First-principles data

Formula & Space group & Functional & Remark & ΔE$_{mix}$ vs. C2 InPS$_2$Se$_2$ and C2 InAsS$_2$Se$_2$ [meV/atom] \\
\hline
In$_4$As$_3$PS$_8$Se$_8$ & C2 & HSE06 & doubtful: it includes the strain energy of another functional's geometry & 0.380 \\